First-principles data

| formula | symmetry | functional | result |
|---|---|---|---|
| tetragonal Zr2CuAg | P4mm, tetragonal | DFT-r2SCAN | zirconium 4d density of states at the Fermi energy per eV per zirconium atom 0.73; copper 3d density of states at the Fermi energy per eV per copper atom 0.059; silver 4d density of states at the Fermi energy per eV per silver atom 0.036 |
| orthorhombic Sc3PtC4 | Immm, orthorhombic | DFT-r2SCAN | ⟨V_Bader⟩(Sc) 9.6 Å^3; ⟨V_Bader⟩(Pt) 17.5 Å^3; ⟨V_Bader⟩(C) 12.0 Å^3 |
| CsSnICl2 | P21/m | r2SCAN+rVV10 | Sn–Cl nearest-neighbor distance 2.49 Å; Sn–I nearest-neighbor distance 2.97 Å; Cs–Cl nearest-neighbor distance 3.47 Å |
| triclinic RbSbO(OH)4 | P-1, triclinic | DFT-r2SCAN | number of electrons in occupied 4p states per Rb atom 6.0; centroid of the occupied Rb 4p PDOS (E_VBM = 0) -8.00 eV; number of electrons in occupied 5s states per Sb atom 0.7; centroid of the occupied Sb 5s PDOS (E_VBM = 0) -7.88 eV; number of electrons in occupied 5p states per Sb atom 1.1; centroid of the occupied Sb 5p PDOS (E_VBM = 0) -4.28 eV |